First-principles data

A 2D slab of Ge was studied in DFT (PBE), where its average nearest-neighbor distance ⟨d_NN⟩ equals 2.365 angstrom, its out-of-plane distance between the outermost atoms equals 0.000 angstrom, its lattice parameter along the a axis equals 4.097 angstrom and its average of the 3 shortest interatomic distances from the Ge site equals 2.365 angstrom. Within DFT (PBEsol), Pb2YNbO6 (Fm-3m, cubic) is found to have a formation energy from the elements of -2.33 eV atom⁻¹. Sn2WSiO8 (R3m, rhombohedral) was studied in WC, where its mean atomic volume equals 27.3 A^3/atom. Ge3ZrTi2O9 (P4/mmm, tetragonal) was studied in DFT (r2SCAN), where its calculated band-gap energy equals 1.14 eV. WPtSe2Te2 (P2/m, monoclinic) was studied in HSEsol, where its calculated band-gap energy equals 0.00 eV. Within mBJ, In2Si2O7 (C2/m) (+1% biaxial strain in the (001) plane) (remark: doubtful) is found to have a m_h* (harmonic average over directions) of 2.721 mₑ. Ge2SSe (P4/mmm) was studied in PET-OMAD-S (machine-learned potential), where its formation energy from the elements equals -0.25 eV atom⁻¹. Hf2ZrTi2N5 (Imm2, orthorhombic) was studied in DFT (LDA), where its density of states within about 0.2 eV of the Fermi energy equals 0.389 states/eV per atom. Within DFT (LDA), WTi3O8 (C2/m) (+1% biaxial strain in the (001) plane) (remark: doubtful) is found to have an elastic strain energy of 1.777 meV/atom and a half-trace of the in-plane stress tensor (compression negative) of 2.821 GPa. Within DFT (PBE), WVN2 (P-3m1, trigonal) is found to have a density of states within about 0.2 eV of the Fermi energy of 0.506 states/eV per atom and an avg. Fermi velocity v_F of 4.833 10⁵ m/s. Within DFT (PBEsol), Na (Im-3m, cubic) is found to have a ρ of 1.050 g/cm^3, an average nearest-neighbor distance ⟨d_NN⟩ of 3.614 angstrom, a lattice parameter along the a axis of 4.173 angstrom and an average of the 8 shortest interatomic distances from the Na site of 3.614 angstrom. As measured, it has a density of 970 kg/m³ (at STP) and a = 4.225 Å (bcc, 0 K). Within DFT (r2SCAN), GaBN2 (R3m, rhombohedral) (10 GPa) (remark: without LO-TO splitting) is found to have a highest optical phonon frequency at Γ of 1109 cm⁻¹.